Calculated properties

CuAlSnSe4 in #82 by r2SCAN meta-GGA -> cell length a 5.609 Å, lattice parameter c 11.19 Å, mass per unit volume 4.955 g/cm³, ⟨d_NN⟩ 2.434 Å
Mg4Au2In in #166 by r2SCAN meta-GGA -> cell length a 4.663 Å, lattice parameter c 22.55 Å, mass per unit volume 7.109 g/cm³, ⟨d_NN⟩ 2.758 Å
B20 RuGe in #198 by r2SCAN meta-GGA -> cell length a 4.854 Å, mass per unit volume 10.09 g/cm³, ⟨d_NN⟩ 2.447 Å; vs experiment: a = 4.85 Å (cubic)
PbCdSe2 in #166, -1% uniaxial deformation along [0001] by r2SCAN meta-GGA -> cell length a 4.209 Å, lattice parameter c 20.35 Å, mass per unit volume 7.620 g/cm³, ⟨d_NN⟩ 2.919 Å, minimum first-shell distance around Pb 3.062 Å, longest Pb bond length in the first coordination shell 3.062 Å
CuPtB2 in #119, at p = 4.5 GPa by r2SCAN meta-GGA -> cell length a 3.758 Å, lattice parameter c 6.991 Å, mass per unit volume 9.429 g/cm³, ⟨d_NN⟩ 1.872 Å, ⟨d⟩ from the Cu site to its 4 NNs 2.093 Å
Cd2Mg5Te7 in #160 by DFT (PBEsol) -> cell length a 4.568 Å, lattice parameter c 78.09 Å, mass per unit volume 4.376 g/cm³, ⟨d_NN⟩ 2.791 Å
ordered Hf0.5Zr0.25Ti0.25O2 in #35, (001)-plane biaxial strain: -2.4% by r2SCAN meta-GGA -> cell length a 6.592 Å, lattice parameter b 6.614 Å, lattice parameter c 6.442 Å, mass per unit volume 7.380 g/cm³, ⟨d_NN⟩ 1.994 Å, minimum first-shell distance around Hf 2.022 Å
LAO in #74 by HSE06 hybrid DFT -> cell length a 5.344 Å, lattice parameter b 7.549 Å, lattice parameter c 5.365 Å, mass per unit volume 6.563 g/cm³, ⟨d_NN⟩ 2.013 Å; vs experiment: LaAlO3 (rhombohedral perovskite, R-3c): density 6.51 g/cm³
Rb2K3AgO2Te in Pmm2, +3% biaxial strain in the (100) plane by r2SCAN meta-GGA -> cell length a 5.285 Å, lattice parameter b 5.689 Å, lattice parameter c 9.875 Å, mass per unit volume 3.108 g/cm³, ⟨d_NN⟩ 2.627 Å, minimum first-shell distance around K 2.664 Å
Mg2V2O7 in C2/m, -1% biaxial strain in the (100) plane by r2SCAN meta-GGA -> cell length a 6.451 Å, lattice parameter b 8.524 Å, lattice parameter c 4.891 Å, mass per unit volume 3.318 g/cm³, ⟨d_NN⟩ 1.769 Å, minimum first-shell distance around Mg 2.051 Å; vs experiment: unstrained Mg2V2O7 (triclinic, P-1): density 3.1 g/cm³
MgScNO in #123, at p = 6 GPa by r2SCAN meta-GGA -> cell length a 3.084 Å, lattice parameter c 4.328 Å, mass per unit volume 4.004 g/cm³, ⟨d_NN⟩ 2.164 Å, minimum first-shell distance around Mg 2.164 Å, longest Mg bond length in the first coordination shell 2.181 Å
In2GaP2Sb in Cm by r2SCAN meta-GGA -> cell length a 13.99 Å, lattice parameter b 4.197 Å, lattice parameter c 5.976 Å, mass per unit volume 5.039 g/cm³, ⟨d_NN⟩ 2.492 Å, lattice angle β of the conventional cell 114.9 °